| crystal | functional | length of the reacting Rh–F bond in the first reactant [angstrom] | MBO of the reacting Rh–F bond in reactant 1 | Hirshfeld atomic charge on rhodium in reactant 1 [e] | H–P bond length (reacting bond, second reactant) [angstrom] | Mayer bond order of the second reactant's reacting hydrogen–phosphorus bond |
|---|---|---|---|---|---|---|
| RhF6 + PH3 → Rh(PH2)F5 + HF (gas-phase protonolysis) | ωB97X-D3(BJ) | 1.81 | 0.90 | 1.05 | 1.42 | 0.98 |